The reaction NH2* → NH* + H* (decomposition of an adsorbed fragment; the group's H moves to a surface N atom that is three or more bonds from its site, and its N atom bonds to a surface Ga atom that is two bonds from its site) at two bonded surface atoms (Ga-NH2 and N-H) on otherwise clean GaN(10-10) (1.32 nm² cell) was studied in HSE06-D3(BJ)//r2SCAN+rVV10 (remark: not checked against measurements), where its reaction energy equals 0.36 eV. Within rev-vdW-DF2//r2SCAN+rVV10, the reaction SiH2* → SiH* + H* (decomposition of an adsorbed fragment; the group's H moves to a surface Ge atom that is two bonds from its site) bridging the two atoms of one dimer (Ge and Sn) on clean Ge(001)-(2×1) apart from the reaction site (periodic surface cell, 2.56 nm²) (remark: not checked against measurements; the surface rearranged as it relaxed) is found to have a reaction energy of 0.50 eV. Within optB88-vdW//rev-vdW-DF2, the reaction Cu(CH3C(O)CHC(CH2)O)* → Cu* + CH3C(O)CHC(CH2)O* on Al-terminated θ-CuAl2(001) (remark: this method puts whole depositions too far uphill; the surface itself rearranges) is found to have a reaction energy (each species adsorbed separately) of -0.84 eV. Within rev-vdW-DF2, the reaction (MeCp)* → cyclo[C(CH2)CHCHCHCH]* + H* on Pt(111) (remark: not checked against measurements) is found to have a reaction energy (each species adsorbed separately) of -0.33 eV. the reaction WOBr* → WBr* + O* on W(110) was studied in RPBE//rev-vdW-DF2 (remark: this method puts whole depositions too far uphill), where its reaction energy (each species adsorbed separately) equals -0.02 eV. Within rev-vdW-DF2//r2SCAN+rVV10, the reaction MoCl5 → MoCl4* + Cl* at a full inhibitor layer of hexafluoroacetylacetone (enol) (bound by Hhfac → C5HO2F6* + ½ H2; 2.6 per nm²), less one molecule per cell, on Mo(110) (clean surface) (simulation cell cross-section 1.54 nm²) (remark: not checked against measurements; other bonds change too) is found to have a reaction energy (from the separated reactants to the adsorbed products) of -4.99 eV. the elementary step MoO(OH)Br2* + * → MoOBr2* + OH* on tetragonal MoSi2(112) with Si termination was studied in optB88-vdW//rev-vdW-DF2 (remark: this method puts whole depositions too far uphill; the surface itself rearranges), where its reaction energy (each species adsorbed separately) equals -0.66 eV. Within RPBE//rev-vdW-DF2, the reaction C2H4* → 2 CH2* on Mo/N-terminated β-Mo2N(001) (remark: not checked against measurements) is found to have a reaction energy (each species adsorbed separately) of 0.10 eV. the reaction Ti(CH3CH(CH3)O)2* + H* → Ti(CH3CH(CH3)O)* + CH3CH(CH3)OH* on N/Ti-terminated TiN(100) was studied in RPBE//rev-vdW-DF2 (remark: this method puts whole depositions too far uphill), where its reaction energy (each species adsorbed separately) equals 1.82 eV. Within r2SCAN+rVV10//rev-vdW-DF2, CHCCHCHC(ads) → CHCHC(ads) + CHC(ads) on ε-TaN(10-11) (N termination) (remark: not checked against measurements) is found to have a reaction energy (each species adsorbed separately) of -0.31 eV. Within r2SCAN+rVV10, the reaction Ru(chd)(CO)3 → C9H7O3Ru* + H* (by C-H scission; Ru(chd)(CO)3 = tricarbonyl(1,3-cyclohexadiene)ruthenium) on Cu2O(100) with 5.6 bridging OH per nm² (a model of copper's native oxide) (1.43 nm² cell) (remark: not checked against measurements) is found to have a reaction energy (from the separated reactants to the adsorbed products, with the surface annealed) of -0.46 eV. The reaction OH* + BuSH → SBu* + H2O (BuSH = butanethiol) on methylated amorphous SiO2 (a model of SiOCH), with 2.8 Si-CH3 and 1.4 OH per nm² (1.45 nm² cell) was studied in HSE06-D3(BJ)//r2SCAN+rVV10 (remark: not checked against measurements; one patch of a glass that a learned potential made; the slab may have a lower form), where its reaction energy (from the separated reactants to the adsorbed products) equals -0.13 eV, its reaction energy (from the separated reactants to the separated products) equals 0.13 eV and its desorption energy of the gaseous product equals 0.26 eV. Within optB88-vdW//r2SCAN+rVV10, the reaction MoCl5 → MoCl4* + Cl* at a full inhibitor layer of butyl(dimethylamino)dimethylsilane (bound by SiMe2(nBu)(NMe2) + H* → SiC6H15* + C2H7N; 2.7 per nm²), less one molecule per cell, on amorphous Al2O3 surface bearing 7.2 OH groups per nm² (simulation cell cross-section 1.11 nm²) (remark: not checked against measurements; one patch of a glass that a learned potential made; the reference layer relaxed to a lower form; the slab has a lower form) is found to have a reaction energy (from the separated reactants to the adsorbed products) of -0.88 eV. Al(CH3)Cl2* → Al(CH3)Cl* + Cl* on Rh(211) was studied in optB88-vdW//rev-vdW-DF2 (remark: this method puts whole depositions too far uphill), where its reaction energy (each species adsorbed separately) equals -0.35 eV. cyclo[CH(O)CHCHCHCHCH]* → cyclo[CCHCH(O)CHCHCH]* + H* on Ru(0001) was studied in r2SCAN+rVV10//rev-vdW-DF2 (remark: not checked against measurements), where its reaction energy (each species adsorbed separately) equals 0.29 eV. the reaction IrF* → Ir* + F* on Si-terminated IrSi(011) (axes b < a < c) was studied in optB88-vdW//rev-vdW-DF2 (remark: this method puts whole depositions too far uphill), where its reaction energy (each species adsorbed separately) equals -1.05 eV.